Pd3Te2 (space group Cmcm, No. 63) by PBEsol -> density 9.95 g/cm³, energy above competing phases 39 meV/atom, states at Fermi level 0.55 per eV per atom [measured: density 9.87 g/cm³ (Rh3Te2 type, X-ray density, X-ray diffraction)]
(10-11) ZnSnBiSb surface (space group R3m, No. 160) by r2SCAN+rVV10 -> surface energy 0.55 J/m²